DFT results

According to r2SCAN meta-GGA, Mn4RuIr2Ga in I-4m2, no. 119 has a cell volume per atom of 13.8 Å3/atom.